DFT results

NaCaP [F-43m] / PET-MAD-S 1.6 (machine-learned potential) / lowest optical phonon at the zone centre (negative if imaginary) 205.9 cm⁻¹